DFT results

When BiTi8O7 (010) deposited on TaO2 (100) is calculated with r²SCAN+rVV10, the work of separation is 1.83 J/m², the shortest distance across is 1.92 Å and the contact potential is -1.47 eV.

We ran r²SCAN+rVV10 on BaMoO3 (111) deposited on ilmenite-type CaSnO3 (0001) and found that its shortest distance across is 2.20 Å and its interface dipole is 3.76 eV.